DFT results

crystal; space group; theory; formation enthalpy [eV/atom]
TlK2Cl3; Immm; HSE06; -1.75
Pb4Br4ICl3; Cm; r²SCAN+rVV10; -1.26